Simulation summary

Q: What does RPBE give for the Ti vacancy on Si-terminated FeB-type TiSi(100) (ideal cut, lowest-energy termination) (remark: the same calculation in r2SCAN missed its lab check on pure metals' adatoms; its lowest form is Si vacancy plus Ti vacancy plus Si adatom; a lower path may exist; a lower form of the defect may exist; uses lower magnetic states in which it wasn't relaxed; this ideal face wouldn't be stable in equilibrium)?
A: The migration barrier counted from the lowest metastable state on its path (across [010]) is 3.60 eV and the saddle-point energy relative to the unreconstructed defect (across [010]) is 3.07 eV.